First-principles data

cobalt [P63/mmc, no. 194], under [0001] uniaxial tensile stress
functional: PBEsol
remark: past the first instability in PBEsol
shortest Co–Co bond length at peak stress among bonds present in the unstrained crystal: 2.38 Å
max. Co-Co interatomic distance at max. stress (zero-strain neighbor list): 2.84 Å